Formula; Symmetry; Case; Functional; Remark; Result
Hf0.5Zr0.5O2/SiO2 on Si(001); -; "O atom (bonded to 1 H at 0.97 Å, 1 Si at 1.70 Å and 1 Zr at 2.22 Å; bonded to the added H; 2.3 Å into the amorphous SiO2 from the SiO2/Hf0.5Zr0.5O2 interface nearest the channel's lower face) at interstitial H (charge +1; 2.8 Å into the amorphous SiO2 from the SiO2/Hf0.5Zr0.5O2 interface nearest the channel's lower face) in a stack"; PBEsol ΔSCF on HSE06 geometries; "atoms' shifts narrowly missed their lab check; one small model of the interface; a final state kept from drawing electrons into an empty level"; "EB(O 1s, with defect) − EB(O 1s, same atom without defect) 2.74 eV; initial-state part of the defect-induced O 1s BE shift (same atom, with vs. without the defect) 2.02 eV; final-state contribution to the O 1s core-level shift relative to the same atom without the defect 0.72 eV"
osmium monosilicide (OsSi); Pm3̄m; isolated [110] wire in vacuum, 0.97 nm in diameter,, 24 atoms/cell, cell formula Os₁₂Si₁₂; r2SCAN; not checked against measurements; "excess energy with respect to bulk at 0 K 0.820 eV atom⁻¹; surface excess energy based on nominal area at 0 K 2.50 J/m²"
Al at the Σ9 (114)[1-10] symmetric tilt grain boundary in bcc W; -; substituting on the most compressed W site, one solute atom per 0.85 nm²; r2SCAN; this method missed its lab check; solute binding energy relative to a substitutional site in bulk W, negative if bound -0.74 eV
gaseous SeH(NHtBu); -; name: (tert-butylamido)hydridoselenium; G0W0@ωB97X-D3(BJ)//ωB97X-D3(BJ); -; EB of occupied level 13 (numbered from the HOMO, degenerate levels grouped) 18.5 eV